Relaxed structures from a DFT study of C on Si's site near the interface of Al2O3 on 4H-SiC(0001)

They can include metastable forms and reference structures, such as a clean host or a free molecule. Learned potentials proposed many of the starting structures, and made any amorphous part.

A periodic cell (Al50C76H4O81Si74, charge +1, net moment 1 μB), relaxed in r2SCAN:
285
Lattice="11.0974 0 0 -0.4268 11.0892 0 0.2194 0.2714 24.2736" pbc="T T T"
C 8.169 0.787 0.118
C 10.315 3.07 0.224
C 7.304 3.736 0.213
C 4.271 4.425 0.172
C 6.474 6.643 0.22
C 0.426 8.196 0.207
C 5.576 9.617 0.172
C 0.049 0.08 0.29
C 5.165 1.507 0.308
C 3.419 7.501 0.275
C 8.667 8.902 0.259
C 2.578 10.466 0.276
C 2.203 2.326 0.369
C 1.281 5.225 0.376
C 9.449 5.969 0.429
Si 6.476 0.255 0.787
Si 8.596 2.511 0.786
Si 5.598 3.259 0.835
Si 4.729 6.176 0.754
Si 6.882 8.388 0.777
Si 8.992 10.673 0.846
Si 0.448 1.831 0.877
Si 7.72 5.439 0.898
Si 1.692 7.006 0.862
Si 3.913 9.197 0.886
Si 0.864 9.885 0.877
Si 3.48 1.063 0.97
Si 2.627 4.045 0.994
Si 9.903 7.689 0.985
Si 10.694 4.73 1.051
C 6.461 0.287 2.715
C 8.589 2.514 2.729
C 5.594 3.258 2.75
C 4.726 6.212 2.7
C 6.897 8.43 2.705
C 9.02 10.661 2.75
C 3.463 1.052 2.817
C 0.483 1.796 2.776
C 2.608 4.016 2.844
C 7.722 5.465 2.793
C 1.741 6.961 2.779
C 9.871 7.699 2.847
C 3.884 9.195 2.767
C 0.909 9.916 2.776
C 10.707 4.735 2.887
Si 5.177 7.933 3.331
Si 1.747 0.552 3.409
Si 9.862 1.297 3.388
Si 6.883 2.016 3.356
Si 3.903 2.782 3.427
Si 8.986 4.228 3.434
Si 6.008 4.984 3.384
Si 3.036 5.75 3.409
Si 8.148 7.199 3.402
Si 2.184 8.684 3.403
Si 10.295 9.434 3.413
Si 7.314 10.155 3.35
Si 4.333 10.905 3.385
Si 0.901 3.505 3.457
Si 0.051 6.472 3.463
C 1.754 0.552 5.302
C 9.863 1.298 5.293
C 6.872 2.011 5.288
C 3.893 2.771 5.313
C 0.902 3.507 5.335
C 8.993 4.242 5.327
C 6.011 4.982 5.289
C 3.036 5.736 5.306
C 0.05 6.474 5.345
C 8.143 7.213 5.316
C 5.172 7.933 5.251
C 2.198 8.686 5.317
C 10.302 9.436 5.307
C 7.313 10.157 5.26
C 4.319 10.903 5.279
Si 6.452 0.276 5.864
Si 3.459 1.047 5.916
Si 0.474 1.781 5.934
Si 8.572 2.514 5.93
Si 5.601 3.255 5.921
Si 2.611 4.006 5.936
Si 10.71 4.74 5.949
Si 7.713 5.483 5.931
Si 4.742 6.212 5.917
Si 1.764 6.962 5.948
Si 9.858 7.714 5.934
Si 6.858 8.451 5.869
Si 3.919 9.178 5.871
Si 0.915 9.918 5.933
Si 9.02 10.663 5.911
C 3.458 1.048 7.801
C 0.478 1.777 7.818
C 8.536 2.494 7.819
C 5.614 3.22 7.809
C 2.612 4.004 7.821
C 10.707 4.744 7.83
C 7.708 5.525 7.813
C 4.743 6.202 7.811
C 1.783 6.985 7.831
C 9.822 7.728 7.81
C 6.695 8.606 7.831
C 4.128 9.239 7.838
C 0.958 9.9 7.817
C 9.026 10.663 7.799
C 5.965 11.147 7.819
C 5.599 9.663 7.981
Si 8.127 0.732 8.445
Si 5.163 1.475 8.432
Si 10.271 2.994 8.443
Si 4.323 4.469 8.449
Si 8.532 8.978 8.449
Si -0.348 11.134 8.442
Si 2.185 2.282 8.45
Si 7.294 3.782 8.465
Si 1.335 5.236 8.466
Si 9.424 5.998 8.452
Si 6.409 6.75 8.467
Si 3.522 7.465 8.465
Si 0.468 8.19 8.457
Si 2.675 10.426 8.458
C 8.111 0.779 10.332
C 5.177 1.543 10.298
C 10.268 2.987 10.319
C 4.323 4.49 10.341
C 9.452 6.003 10.318
C 6.462 6.714 10.348
C 0.479 8.165 10.342
C 8.56 8.939 10.322
C 10.725 11.117 10.321
C 2.197 2.281 10.356
C 7.312 3.798 10.376
C 1.327 5.209 10.365
C 3.46 7.455 10.359
C 2.616 10.418 10.355
C 5.587 9.661 10.675
Si 0.473 1.764 10.911
Si 8.552 2.506 10.898
Si 5.61 3.27 10.941
Si 10.688 4.729 10.947
Si 8.994 10.657 10.921
Si 6.414 0.338 11.03
Si 3.483 1.062 10.96
Si 2.618 4.005 10.959
Si 7.788 5.536 11.042
Si 4.761 6.223 10.959
Si 1.747 6.922 10.972
Si 9.858 7.721 10.964
Si 3.845 9.163 11.018
Si 0.902 9.881 10.954
Si 6.895 8.401 11.052
H 0.504 1.72 12.384
H 4.734 6.2 12.449
O 10.581 4.666 12.528
O 3.611 1.15 12.628
O 8.424 2.432 12.552
O 5.578 3.189 12.608
O 2.759 4.022 12.636
O 1.84 6.882 12.63
O 9.76 7.895 12.614
O 6.94 8.24 12.643
O 0.888 9.685 12.593
O 9.066 10.739 12.551
O 6.195 0.448 12.667
O 8.018 5.679 12.673
O 3.708 9.27 12.668
Al 4.237 10.888 13.537
Al 3.963 2.891 13.591
Al 8.155 7.406 13.595
Al 6.893 2.322 13.734
Al 9.335 4.121 13.658
Al 2.021 8.507 13.688
Al 10.193 9.437 13.705
Al 9.572 1.052 13.766
Al 2.547 5.44 13.942
O 10.318 2.636 14.127
O 10.508 11.137 14.396
O 7.973 1.022 14.619
O 5.083 1.887 14.63
O 7.718 3.755 14.584
O 8.73 8.897 14.63
O 2.716 10.203 14.629
O 3.925 4.395 14.738
O 2.882 7.102 14.732
O 2.049 1.751 14.845
O 0.484 8.755 14.777
Al 1.114 11.121 14.888
Al 0.695 2.844 15.049
O 1.251 4.588 14.957
O 9.747 5.242 15.045
O 5.173 10.436 15.144
O 7.62 6.817 15.253
Al 7.915 5.124 15.734
Al 6.692 11.179 15.792
Al 0.119 5.519 15.982
Al 3.835 9.624 16.084
Al 8.152 8.386 16.233
Al 4.739 1.394 16.277
Al 4.439 4.416 16.425
Al 2.842 7.177 16.494
O 10.96 2.404 16.623
O 0.977 6.903 16.639
Al 0.379 8.631 16.606
O 0.597 10.715 16.616
O 6.236 4.394 16.753
O 4.532 8.008 16.833
O 6.404 1.395 16.89
O 2.314 8.9 16.852
O 7.376 10.016 16.909
O 3.486 11.129 17.046
O 4.057 2.797 17.147
O 9.71 8.469 17.154
O 8.88 5.062 17.316
O 3.252 5.549 17.269
Al 0.235 0.972 17.579
O 0.337 4.718 17.634
Al 6.855 2.958 17.694
Al 10.035 3.577 17.746
O 7.295 7.449 17.724
Al 1.921 10.463 17.863
O 8.532 2.626 18.088
Al 5.631 7.781 18.21
O 1.853 1.125 18.382
Al 1.869 5.188 18.409
Al 8.645 6.474 18.362
O 9.662 11.224 18.546
Al 3.284 2.141 18.594
O 0.583 9.083 18.615
Al 7.123 10.313 18.691
O 5.544 9.486 18.891
Al 9.9 9.08 18.974
O 10.644 2.608 19.217
O 2.379 3.581 19.209
Al 9.151 1.463 19.399
O 6.164 3.462 19.355
O 9.825 7.241 19.421
O 2.688 10.017 19.363
O 4.604 1.198 19.478
O 5.361 6.458 19.515
O 7.369 0.815 19.557
O 8.189 9.301 19.616
O 1.688 6.45 19.682
Al 4.307 10.478 19.668
O 8.137 5.506 19.769
Al 1.782 8.427 19.828
Al 6.475 5.116 19.944
Al 1.015 2.844 20.109
Al 5.928 2.047 20.45
O 3.387 8.138 20.596
Al 9.434 6.288 20.923
O 1.52 1.371 21.038
O 10.209 9.7 20.957
Al 4.424 6.893 21.053
O 9.623 1.168 21.2
O 0.672 4.185 21.185
Al 1.503 5.819 21.425
Al 8.519 9.185 21.408
O 4.516 10.336 21.435
Al 11.16 0.265 21.484
O 1.369 9.086 21.519
O 4.427 2.561 21.603
O 3.418 5.476 21.601
O 11.02 6.845 21.739
O 8.283 7.396 21.715
O 7.207 2.34 21.793
O 6.442 5.145 21.784
O 5.726 7.881 21.854
O 9.248 4.691 22.021
Al 3.029 9.335 22.03
O 7.274 10.362 21.969
Al 2.988 1.444 22.117
Al 8.264 0.946 22.373
Al 7.657 3.958 22.517
Al -0.007 8.526 22.521
Al 5.756 9.601 22.476
Al 3.939 4.067 22.607
Al 6.882 6.784 22.563
Al 10.842 4.201 22.732
O 2.754 10.963 23.03
O 0.391 0.354 23.141
O 3.512 8.043 23.122
O 9.365 9.148 23.121
O 2.601 2.82 23.17
O 1.225 5.255 23.222
H 5.359 1.775 23.487
H 9.722 6.288 23.614

A periodic cell (Al50C76H4O81Si74, charge +2), relaxed in r2SCAN:
285
Lattice="11.0974 0 0 -0.4268 11.0892 0 0.2194 0.2714 24.2736" pbc="T T T"
C 8.17 0.788 0.12
C 10.314 3.069 0.222
C 7.304 3.739 0.212
C 4.271 4.433 0.176
C 6.472 6.649 0.221
C 0.42 8.197 0.207
C 5.573 9.623 0.177
C 0.047 0.082 0.275
C 5.167 1.512 0.312
C 3.411 7.517 0.278
C 8.666 8.903 0.256
C 2.571 10.478 0.274
C 2.204 2.333 0.364
C 1.274 5.225 0.368
C 9.447 5.969 0.429
Si 6.48 0.255 0.802
Si 8.595 2.509 0.794
Si 5.605 3.261 0.846
Si 4.734 6.178 0.77
Si 6.879 8.388 0.792
Si 0.454 1.834 0.884
Si 7.719 5.439 0.906
Si 1.691 7.007 0.877
Si 3.919 9.203 0.909
Si 0.87 9.875 0.889
Si 8.987 10.668 0.859
Si 3.489 1.066 0.984
Si 2.638 4.046 1.003
Si 9.901 7.684 0.994
Si 10.691 4.724 1.057
C 6.46 0.29 2.723
C 8.585 2.517 2.732
C 4.722 6.221 2.707
C 6.893 8.435 2.712
C 3.464 1.054 2.826
C 0.482 1.798 2.777
C 5.594 3.261 2.756
C 2.605 4.021 2.846
C 7.719 5.47 2.796
C 1.738 6.965 2.785
C 9.866 7.701 2.849
C 3.881 9.201 2.778
C 0.907 9.918 2.778
C 9.016 10.663 2.756
C 10.704 4.736 2.888
Si 1.749 0.553 3.422
Si 9.86 1.298 3.397
Si 6.882 2.012 3.38
Si 3.906 2.783 3.439
Si 8.983 4.229 3.442
Si 6.01 4.986 3.395
Si 3.037 5.753 3.424
Si 8.142 7.204 3.423
Si 5.179 7.941 3.363
Si 2.189 8.687 3.428
Si 10.292 9.433 3.425
Si 7.308 10.155 3.377
Si 4.341 10.905 3.416
Si 0.9 3.506 3.466
Si 0.047 6.472 3.471
C 1.752 0.555 5.308
C 9.862 1.303 5.295
C 6.868 2.006 5.302
C 3.891 2.775 5.319
C 0.9 3.51 5.34
C 8.99 4.245 5.328
C 6.009 4.988 5.291
C 3.032 5.74 5.313
C 0.046 6.475 5.345
C 8.133 7.225 5.326
C 5.169 7.942 5.267
C 2.203 8.691 5.33
C 10.298 9.439 5.31
C 7.306 10.16 5.273
C 4.32 10.904 5.297
Si 6.445 0.266 5.947
Si 3.461 1.046 5.928
Si 0.47 1.784 5.944
Si 8.565 2.518 5.938
Si 5.603 3.26 5.929
Si 2.609 4.011 5.947
Si 7.71 5.494 5.936
Si 4.739 6.225 5.927
Si 9.849 7.718 5.94
Si 6.841 8.468 5.948
Si 0.91 9.919 5.942
Si 9.008 10.667 5.92
Si 10.705 4.744 5.956
Si 1.757 6.969 5.957
Si 3.928 9.187 5.954
C 3.463 1.046 7.805
C 0.479 1.779 7.826
C 8.546 2.505 7.822
C 5.615 3.24 7.811
C 2.612 4.004 7.829
C 10.707 4.743 7.835
C 7.714 5.518 7.813
C 4.742 6.212 7.809
C 1.771 6.976 7.835
C 9.833 7.726 7.811
C 0.941 9.902 7.821
C 9.019 10.666 7.8
C 6.404 0.111 7.859
C 6.732 8.57 7.861
C 4.075 9.226 7.876
Si 5.173 1.496 8.436
Si 8.527 8.97 8.446
C 5.582 9.669 8.44
Si 10.736 11.137 8.449
Si 8.119 0.754 8.452
Si 2.189 2.28 8.462
Si 10.27 3.001 8.453
Si 7.298 3.79 8.469
Si 4.323 4.485 8.455
Si 1.329 5.237 8.474
Si 9.421 6.005 8.456
Si 6.417 6.759 8.461
Si 3.499 7.471 8.467
Si 0.462 8.192 8.464
Si 2.656 10.42 8.467
C 5.58 9.664 10.106
C 8.125 0.789 10.331
C 5.174 1.556 10.292
C 10.27 2.99 10.33
C 4.327 4.487 10.345
C 9.445 6.013 10.322
C 6.446 6.714 10.329
C 3.451 7.436 10.348
C 8.569 8.954 10.309
C 10.734 11.119 10.328
C 2.203 2.279 10.367
C 7.319 3.81 10.378
C 1.324 5.207 10.373
C 0.475 8.168 10.351
C 2.61 10.43 10.355
Si 6.409 0.265 10.907
Si 0.481 1.762 10.922
Si 8.554 2.508 10.917
Si 5.627 3.263 10.938
Si 6.861 8.444 10.933
Si 3.906 9.164 10.894
Si 9.001 10.662 10.923
Si 3.5 1.059 10.979
Si 2.626 4.001 10.966
Si 10.683 4.732 10.954
Si 7.773 5.562 11.044
Si 4.76 6.22 10.965
Si 1.749 6.921 10.978
Si 9.849 7.73 10.976
Si 0.916 9.877 10.972
H 0.513 1.719 12.394
O 6.187 0.227 12.522
O 10.555 4.695 12.535
H 4.733 6.194 12.454
O 6.863 8.365 12.537
O 3.863 9.248 12.533
O 9.073 10.749 12.55
O 3.66 1.139 12.649
O 8.437 2.453 12.572
O 5.618 3.186 12.601
O 2.775 4.007 12.641
O 1.818 6.869 12.635
O 9.714 7.925 12.618
O 0.898 9.67 12.61
O 7.937 5.782 12.658
Al 4.291 10.764 13.434
Al 8.045 7.485 13.54
Al 4.016 2.885 13.583
Al 9.396 4.108 13.709
Al 1.938 8.44 13.719
Al 10.141 9.442 13.715
Al 9.571 1.054 13.762
Al 6.921 2.418 13.791
Al 2.56 5.408 13.952
O 10.352 2.623 14.142
O 10.504 11.129 14.401
O 7.957 1.047 14.598
O 5.186 1.974 14.644
O 7.765 3.809 14.593
O 8.64 8.96 14.607
O 2.713 10.086 14.556
O 3.942 4.391 14.734
O 2.856 7.073 14.735
O 0.421 8.712 14.784
O 2.075 1.7 14.859
Al 1.125 11.075 14.854
O 1.268 4.555 14.97
Al 0.731 2.807 15.071
O 9.776 5.256 15.065
O 5.159 10.455 15.103
O 7.609 6.85 15.226
Al 7.947 5.174 15.735
Al 6.687 11.179 15.765
Al 0.147 5.504 15.995
Al 3.829 9.609 16.038
Al 4.752 1.391 16.243
Al 8.136 8.398 16.22
Al 4.454 4.405 16.421
Al 2.849 7.166 16.497
O 10.974 2.388 16.636
Al 0.372 8.614 16.616
O 0.605 10.686 16.596
O 0.988 6.889 16.663
O 6.245 4.392 16.751
O 4.539 8.006 16.806
O 2.316 8.887 16.836
O 6.408 1.376 16.896
O 7.359 10.021 16.901
O 3.476 11.121 16.988
O 4.061 2.784 17.134
O 9.697 8.466 17.143
O 8.885 5.071 17.324
O 3.266 5.539 17.27
Al 0.247 0.938 17.558
O 0.347 4.7 17.641
Al 6.861 2.951 17.68
O 7.295 7.448 17.713
Al 10.041 3.57 17.752
Al 1.938 10.45 17.835
O 8.538 2.615 18.075
Al 5.631 7.781 18.19
O 1.858 1.103 18.372
Al 1.88 5.18 18.406
Al 8.648 6.486 18.361
Al 3.284 2.13 18.576
O 0.576 9.076 18.608
O 9.676 11.217 18.55
Al 7.11 10.319 18.68
O 5.54 9.478 18.893
Al 9.892 9.089 18.963
O 10.632 2.62 19.24
O 2.384 3.567 19.206
O 6.172 3.457 19.348
O 2.7 9.991 19.334
Al 9.158 1.461 19.395
O 9.822 7.255 19.426
O 4.601 1.188 19.473
O 5.36 6.457 19.502
O 7.368 0.817 19.563
O 8.183 9.314 19.609
O 1.691 6.443 19.678
Al 4.305 10.472 19.667
O 8.137 5.517 19.771
Al 1.776 8.425 19.82
Al 6.478 5.113 19.93
Al 1.017 2.841 20.108
Al 5.94 2.038 20.434
O 3.366 8.125 20.619
Al 9.431 6.293 20.92
O 1.523 1.366 21.043
Al 4.427 6.884 21.029
O 10.202 9.69 20.969
O 9.626 1.154 21.204
O 0.688 4.18 21.194
Al 1.511 5.817 21.415
Al 8.505 9.187 21.398
O 4.499 10.334 21.439
Al 11.166 0.257 21.475
O 1.361 9.112 21.516
O 4.434 2.557 21.605
O 3.423 5.475 21.603
O 11.026 6.842 21.741
O 8.279 7.401 21.719
O 7.209 2.339 21.794
O 6.437 5.143 21.779
O 5.71 7.876 21.858
O 9.248 4.694 22.022
Al 3.021 9.329 22.03
O 7.263 10.359 21.972
Al 3 1.447 22.109
Al 8.261 0.942 22.368
Al 7.655 3.958 22.51
Al -0.018 8.531 22.505
Al 5.745 9.599 22.477
Al 3.954 4.068 22.601
Al 6.875 6.783 22.559
Al 10.84 4.201 22.725
O 2.747 10.965 23.045
O 0.383 0.352 23.145
O 3.503 8.058 23.144
O 9.355 9.151 23.128
O 2.608 2.819 23.177
O 1.226 5.259 23.229
H 5.361 1.779 23.491
H 9.716 6.289 23.615

A periodic cell (Al50C76H4O81Si74, charge +1, net moment 1 μB), relaxed in r2SCAN:
285
Lattice="11.0974 0 0 -0.4268 11.0892 0 0.2194 0.2714 24.2736" pbc="T T T"
C 8.168 0.781 0.118
C 10.314 3.064 0.223
C 7.303 3.73 0.213
C 4.27 4.419 0.172
C 6.473 6.637 0.219
C 0.425 8.19 0.206
C 5.575 9.61 0.171
C 0.048 0.073 0.289
C 5.163 1.5 0.308
C 3.417 7.495 0.274
C 8.665 8.896 0.258
C 2.577 10.46 0.275
C 2.201 2.32 0.369
C 1.28 5.219 0.376
C 9.447 5.963 0.429
Si 6.475 0.248 0.786
Si 8.594 2.505 0.786
Si 5.597 3.253 0.834
Si 4.728 6.169 0.753
Si 6.88 8.382 0.776
Si 8.991 10.666 0.845
Si 0.447 1.824 0.876
Si 7.719 5.433 0.898
Si 1.69 7 0.862
Si 3.911 9.19 0.886
Si 0.863 9.879 0.876
Si 3.478 1.057 0.969
Si 2.626 4.038 0.994
Si 9.902 7.683 0.985
Si 10.692 4.724 1.051
C 6.46 0.281 2.715
C 8.588 2.508 2.729
C 5.593 3.251 2.749
C 4.724 6.206 2.7
C 6.896 8.423 2.705
C 9.018 10.655 2.749
C 3.461 1.046 2.817
C 0.481 1.79 2.776
C 2.607 4.01 2.843
C 7.72 5.459 2.793
C 1.739 6.955 2.778
C 9.869 7.693 2.847
C 3.882 9.188 2.766
C 0.908 9.91 2.776
C 10.705 4.729 2.886
Si 5.175 7.927 3.331
Si 7.313 10.149 3.349
Si 1.745 0.545 3.409
Si 9.86 1.291 3.388
Si 6.881 2.009 3.356
Si 3.901 2.776 3.426
Si 8.984 4.222 3.434
Si 6.007 4.978 3.383
Si 3.035 5.744 3.408
Si 8.147 7.192 3.401
Si 2.182 8.678 3.402
Si 10.293 9.428 3.413
Si 4.332 10.899 3.384
Si 0.899 3.499 3.456
Si 0.05 6.466 3.463
C 1.753 0.546 5.301
C 9.862 1.292 5.292
C 6.871 2.005 5.287
C 3.891 2.765 5.312
C 0.901 3.501 5.334
C 8.991 4.236 5.327
C 6.01 4.976 5.289
C 3.035 5.73 5.306
C 0.048 6.468 5.345
C 8.141 7.207 5.315
C 5.171 7.927 5.25
C 2.197 8.679 5.316
C 10.301 9.429 5.306
C 7.312 10.15 5.259
C 4.318 10.897 5.278
Si 6.45 0.27 5.863
Si 3.457 1.041 5.915
Si 0.473 1.775 5.934
Si 8.57 2.508 5.93
Si 5.6 3.248 5.921
Si 2.61 4 5.935
Si 10.709 4.734 5.948
Si 7.711 5.477 5.93
Si 4.74 6.206 5.917
Si 1.762 6.955 5.948
Si 9.857 7.707 5.934
Si 6.856 8.445 5.869
Si 3.918 9.171 5.87
Si 0.914 9.912 5.932
Si 9.019 10.657 5.91
C 3.457 1.042 7.801
C 0.476 1.771 7.817
C 8.534 2.488 7.818
C 5.612 3.214 7.808
C 2.61 3.998 7.821
C 10.705 4.737 7.83
C 7.706 5.519 7.812
C 4.742 6.196 7.811
C 1.781 6.978 7.831
C 9.821 7.722 7.81
C 6.693 8.6 7.831
C 4.127 9.233 7.837
C 0.957 9.894 7.816
C 9.025 10.657 7.798
C 5.964 11.141 7.819
C 5.597 9.657 7.98
Si 8.126 0.725 8.444
Si 5.162 1.469 8.431
Si 2.183 2.276 8.45
Si 10.27 2.988 8.442
Si 4.322 4.463 8.449
Si 8.531 8.972 8.449
Si 10.748 11.128 8.441
Si 7.293 3.775 8.465
Si 1.334 5.229 8.465
Si 9.422 5.992 8.451
Si 6.408 6.744 8.466
Si 3.52 7.459 8.464
Si 0.467 8.184 8.456
Si 2.674 10.419 8.457
C 8.11 0.773 10.332
C 5.175 1.537 10.297
C 10.266 2.98 10.318
C 4.322 4.484 10.341
C 9.45 5.997 10.317
C 6.46 6.708 10.348
C 0.477 8.159 10.342
C 8.559 8.933 10.322
C 10.724 11.111 10.321
C 2.195 2.275 10.355
C 7.31 3.792 10.376
C 1.326 5.203 10.365
C 3.459 7.449 10.359
C 2.615 10.412 10.354
C 5.585 9.655 10.675
Si 0.471 1.758 10.91
Si 8.551 2.5 10.897
Si 5.608 3.264 10.941
Si 10.686 4.723 10.947
Si 8.992 10.651 10.921
Si 6.413 0.333 11.03
Si 3.481 1.056 10.959
Si 2.617 3.999 10.959
Si 7.786 5.53 11.042
Si 4.76 6.216 10.959
Si 1.745 6.916 10.971
Si 9.856 7.715 10.964
Si 3.844 9.157 11.019
Si 0.901 9.875 10.953
Si 6.894 8.395 11.052
H 0.503 1.714 12.383
H 4.732 6.193 12.448
O 10.578 4.659 12.528
O 3.609 1.143 12.626
O 8.423 2.426 12.552
O 5.574 3.181 12.608
O 2.756 4.016 12.636
O 1.839 6.876 12.63
O 9.759 7.888 12.614
O 6.939 8.235 12.643
O 0.888 9.68 12.593
O 9.065 10.732 12.55
O 6.196 0.447 12.667
O 8.015 5.674 12.672
O 3.707 9.265 12.668
Al 4.236 10.885 13.538
Al 3.959 2.881 13.591
Al 8.154 7.399 13.594
Al 6.891 2.311 13.73
Al 9.333 4.112 13.657
Al 2.021 8.5 13.687
Al 10.192 9.429 13.704
Al 9.571 1.044 13.766
Al 2.546 5.433 13.941
O 10.317 2.628 14.127
O 10.507 11.129 14.396
O 7.972 1.015 14.618
O 5.076 1.873 14.628
O 7.716 3.747 14.583
O 8.729 8.891 14.63
O 2.715 10.197 14.629
O 3.923 4.386 14.738
O 2.882 7.094 14.732
O 2.048 1.744 14.843
O 0.484 8.748 14.776
Al 1.114 11.114 14.886
Al 0.694 2.837 15.048
O 1.25 4.581 14.956
O 9.745 5.232 15.045
O 5.174 10.425 15.143
O 7.62 6.811 15.253
Al 7.914 5.116 15.732
Al 6.69 11.171 15.791
Al 0.117 5.512 15.98
Al 3.836 9.616 16.083
Al 8.151 8.379 16.233
Al 4.737 1.387 16.277
Al 4.437 4.409 16.424
Al 2.841 7.17 16.493
O 10.96 2.397 16.623
O 0.976 6.895 16.638
Al 0.379 8.624 16.605
O 0.596 10.707 16.614
O 6.233 4.386 16.752
O 4.531 8 16.832
O 6.403 1.388 16.888
O 2.313 8.893 16.851
O 7.375 10.009 16.909
O 3.487 11.121 17.046
O 4.055 2.789 17.147
O 9.71 8.463 17.153
O 8.877 5.054 17.315
O 3.25 5.541 17.268
Al 0.235 0.964 17.577
O 0.334 4.711 17.633
Al 6.854 2.951 17.692
Al 10.033 3.57 17.745
O 7.294 7.442 17.723
Al 1.921 10.455 17.861
O 8.531 2.618 18.086
Al 5.629 7.774 18.21
O 1.852 1.117 18.38
Al 1.867 5.182 18.409
Al 8.643 6.466 18.362
O 9.662 11.218 18.546
Al 3.282 2.135 18.594
O 0.582 9.076 18.614
Al 7.122 10.306 18.69
O 5.543 9.479 18.89
Al 9.899 9.072 18.974
O 10.641 2.604 19.218
O 2.376 3.574 19.208
Al 9.15 1.456 19.398
O 6.163 3.455 19.354
O 9.824 7.234 19.419
O 2.688 10.01 19.362
O 4.602 1.191 19.477
O 5.359 6.451 19.515
O 7.368 0.808 19.556
O 8.189 9.295 19.615
O 1.686 6.444 19.681
Al 4.306 10.472 19.667
O 8.136 5.499 19.769
Al 1.781 8.42 19.828
Al 6.474 5.109 19.943
Al 1.012 2.838 20.109
Al 5.927 2.041 20.45
O 3.385 8.131 20.596
Al 9.433 6.281 20.922
O 1.518 1.365 21.037
O 10.208 9.693 20.956
Al 4.423 6.886 21.052
O 9.622 1.161 21.199
O 0.671 4.179 21.185
Al 1.501 5.812 21.424
Al 8.518 9.179 21.407
O 4.515 10.33 21.434
Al 11.159 0.259 21.483
O 1.368 9.081 21.519
O 4.425 2.555 21.602
O 3.417 5.469 21.601
O 11.019 6.839 21.738
O 8.282 7.39 21.714
O 7.206 2.334 21.793
O 6.441 5.138 21.783
O 5.724 7.874 21.854
O 9.246 4.685 22.021
Al 3.027 9.328 22.029
O 7.273 10.356 21.968
Al 2.986 1.438 22.116
Al 8.263 0.939 22.373
Al 7.655 3.951 22.516
Al -0.008 8.52 22.52
Al 5.755 9.595 22.475
Al 3.937 4.061 22.607
Al 6.881 6.778 22.562
Al 10.841 4.195 22.732
O 2.754 10.956 23.029
O 0.391 0.348 23.14
O 3.51 8.037 23.122
O 9.364 9.142 23.12
O 2.599 2.814 23.17
O 1.223 5.249 23.221
H 5.357 1.769 23.487
H 9.72 6.282 23.614
